HSE06 run on CoFe2Mn2 (R3m, #160), (11-20)-oriented surface, 4.8 Å film finished: electronic density of states near the Fermi level (within about 0.2 eV) = 0.290 states/eV per atom, spin polarization near the Fermi level = 4.41 %, maximum local spin moment = 3.953 Bohr magnetons